DFT results

Formula & Space group & Case & Method & Remark & Result \\
\hline
free-standing hexagonal BN monolayer with one B atom replaced by N & - & - & r²SCAN+rVV10 + spin-orbit coupling & such values missed their lab check & (1+/0) thermodynamic transition level above the valence band edge 0.77 eV; (+1/0) charge transition level relative to the vacuum level -5.27 eV; (0/1-) thermodynamic transition level above the valence band edge 5.00 eV; (0/-1) charge transition level relative to the vacuum level -1.04 eV \\
ScAl7N8 & Cm & interstitial Ni, an ordered alloy & r²SCAN with HSE06 band edges & a lower state may be missing; less sure for a partly filled d or f shell; an unsure finite-size correction; the carriers may be the host's own; a charge may not be stable; the host's gap may be too narrow & (3+/2+) thermodynamic transition level above the valence band edge 0.38 eV; (3+/2+) thermodynamic transition level below the conduction band edge 4.96 eV \\
ordered Hf0.5Zr0.5O2 & Pc & rhodium atom occupying a hafnium lattice site (RhHf), ordered phase of the alloy, minimum-energy defect configuration at each q & DFT-r2SCAN & not checked against measurements & (1+/0) thermodynamic transition level above the valence band edge 0.65 eV; shift per unit pressure of the (+1/0) defect level measured from the valence band edge, E_T − E_V -6 meV/GPa; linear pressure coefficient of E_CBM − ε(+1/0) 19 meV/GPa \\
ferroelectric orthorhombic HfO2 & - & phosphorus atom occupying an oxygen lattice site (PO), Wyckoff 4a site, coordinated by 3 Hf and 1 O, mean neighbour distance 2.21 Å & G0W0 from r²SCAN + r²SCAN relaxation energies & an unsure finite-size correction; the host's gap may be too narrow; not converged with the cell's size; not checked against measurements & (7+/3+) thermodynamic transition level above the valence band edge 2.54 eV \\